{"formula": "Ba2ZrPbO6", "sg": "P4/mmm", "xc": "DFT (PBE)", "min. optical phonon freq. at Γ (imag. as negative) [cm⁻¹]": -67.06}
{"formula": "BaSrPb2O6", "sg": "Imm2", "xc": "MACE-MPA-0 (machine-learned potential)", "min. optical phonon freq. at Γ (imag. as negative) [cm⁻¹]": -49.96}
{"formula": "gamma-CuBr", "sg": "F-43m", "case": "-0.8% uniaxial strain along [110]", "xc": "GFN1-xTB (tight binding)", "min. optical phonon freq. at Γ (imag. as negative) [cm⁻¹]": 168.2}
{"formula": "ordered Si0.5Ge0.5", "sg": "Pmma", "case": "pressure: 1.5 GPa", "xc": "SevenNet-l3i5 (machine-learned potential)", "min. optical phonon freq. at Γ (imag. as negative) [cm⁻¹]": 114.8}